Compound; Space group; System; Functional; Remark; Trap level Et − Ev (2+/3+) [eV]; Trap depth Ec − Et (2+/3+) [eV]
rhombohedral barium titanate; R3m, #160; Mo_{i}; r²SCAN with HSE06 band edges; "a lower state may be missing; less sure for a partly filled d or f shell; a charge may not be stable; the host's gap is unsure; the guest may have taken a host atom's site"; 2.70; 1.26